formula & symmetry & case & expt. & functional & remark & result \\
\hline
Hf$_{2}$IrCo$_{2}$ & #127 & (100)-oriented surface, thickness t = 9.9 Å & - & DFT-PBEsol & - & total magnetic moment per atom 0.19 μB/atom \\
Mg2Pb3S5 & C2/m & neutral Pb vacancy (site 2 of 2), 40-atom cell, from the pure elements & - & PET-OMAD-S+D3(BJ) (machine-learned potential) & - & E$_{form}$ 1.91 eV \\
Nb5Mo4Co & P4/mmm & - & - & DFT-r2SCAN & - & density of electronic states g(E) within roughly 0.2 eV on either side of the Fermi level 0.700 states/eV per atom \\
Ca$_{3}$Hg$_{2}$As$_{3}$P & #8 & - & - & DFT (LDA) & doubtful: it includes the strain energy of another functional's geometry & formation energy per atom -0.77 eV/atom \\
In$_{3}$S$_{4}$ & #227 & nickel on the indium site (4-fold site), with 16.7% nickel & - & DFT (LDA) & - & spin polarization P close to the Fermi level -54.76 % \\
V2Pt & Fmmm & (001) surface, 5.9 Å film & - & optB88-vdW & doubtful: it includes the strain energy of another functional's geometry & surface energy 3.46 J/m^2 \\
CaZrIr$_{2}$Al & #119 & (100)-oriented surface, thickness t = 8.4 Å & - & DFT-PBEsol & - & electron work function 3.66 eV \\
α-MnS & #225 & - & a = 5.21 Å (NaCl type (B1), 299 K), density = 3.99 g/cm³ (cubic, theoretical density) & DFT-r2SCAN & - & cell parameter a 5.222 Å; D$_{calc}$ 4.058 g/cm^3; average nearest-neighbor distance 2.611 Å; average distance from Mn to its 6 nearest neighbors 2.611 Å \\
RaS$_{2}$ & #15 & (010)-oriented surface, thickness t = 9.6 Å & - & optB86b-vdW & - & conduction band minimum below the vacuum level 2.72 eV \\
Y3NiIn2Ga3 & P-62m & (10-10) surface, 18.4 Å film & - & DFT-r2SCAN & - & density of electronic states g(E) within roughly 0.2 eV on either side of the Fermi level 0.447 states/eV per atom \\
Pd$_{2}$CuAl$_{3}$ & #164 & (11$\bar{2}$0)-oriented surface, thickness t = 6.4 Å & - & DFT (LDA) & - & density of electronic states g(E) within roughly 0.2 eV on either side of the Fermi level 0.392 states/eV per atom \\
TaCu2 & P6/mmm & (11-20) surface, 10.5 Å film & - & DFT-PBEsol & - & electron work function 5.10 eV \\